First-principles data

Formula; Space group; System; Functional; Remark; Relaxed ΔW_sep per Ca atom (bulk-to-surface E_seg, negative if embrittling) [eV]; Relative change in relaxed work of separation with respect to the pure crystal [%]
copper; Fm-3m; decohesion at a (100) layer of calcium atoms substituting for copper, 3.92 Ca per nm² or 1 per 4 primitive cells of the plane, neutral cell, cut between atomic planes 1.79 Å apart; r²SCAN+rVV10 on r²SCAN geometries; the same calculation in r2SCAN missed its lab check; -2.81; -43.3